| Compound | Space group | Method | Bulk modulus B [GPa] |
|---|---|---|---|
| orthorhombic Al(SeH)Se | Pca21 | r2SCAN | 12 |
| trigonal NaLiZnTe2 | P3m1 | r2SCAN+rVV10 | 30 |
| BaCaSi | Pnma | r2SCAN | 33 |
| ullmannite-type PdSbS | P213 | r2SCAN | 95 |
| trigonal Li4MgGe | P-3m1 | r2SCAN | 29 |
| monoclinic SrCa3Mg4Si8O24 | P2 | r2SCAN | 118 |
| monoclinic Sr2VO(PO4)2 | Cc | r2SCAN+U | 106 |
| orthorhombic Dy3Cu2Ga3 | Cmcm | r2SCAN | 84 |
| orthorhombic Be2PN3 | Cmc21 | r2SCAN | 231 |
| MoP3O9 | Cc | r2SCAN+U | 50 |
| MgB9N | R-3m | r2SCAN | 216 |
| hexagonal Tm2IrGa3 | P63/mmc | r2SCAN | 101 |
| rhombohedral PN5S3F2 | R3m | r2SCAN+rVV10 | 12 |
| wurtsalt ZnZrN2 | - | r2SCAN | 193 |
| tetragonal Sc4FeAl3 | P4/mmm | r2SCAN | 81 |
| IrSbTe | P213 | r2SCAN+D4 | 138 |
| hexagonal Dy2IrGa3 | P63/mmc | r2SCAN | 116 |
| rhombohedral ordered Ge0.125Si0.875 | R3m | r2SCAN | 94 |
| triclinic Cu9(PO4)8 | P-1 | r2SCAN+U | 53 |
| cubic MoGe | P213 | r2SCAN | 201 |
| rhombohedral Sc4P3Te | R-3m | r2SCAN | 92 |
| MgSn2O5 | Cmcm | r2SCAN | 153 |
| tetragonal Ti2ZnIn | P4/mmm | PBEsol | 115 |
| hexagonal YAlCO | P63mc | r2SCAN | 163 |